Calculated properties

InSe(0001) [P63/mmc] on top of ScVO4(101), coincidence cell 2
functional: r2SCAN+rVV10 with HSE06 band edges
barrier height for holes going from InSe to ScVO4: 1.58 eV
barrier height for electrons going from ScVO4 to InSe: -1.44 eV